| Formula | Symmetry | Method | Volume [Å³/atom] |
|---|---|---|---|
| tetragonal Zr<sub>2</sub>Ge | #140 | mBEEF | 19.7 |
| cubic CsTaF<sub>3</sub> | #221 | HSE | 16.5 |
| tetragonal Ca<sub>4</sub>PAsO | #107 | mBEEF | 22.7 |
| tetragonal Cr<sub>4</sub>Ir<sub>3</sub>Rh | #139 | PET-OMat-S (machine-learned potential) | 13.1 |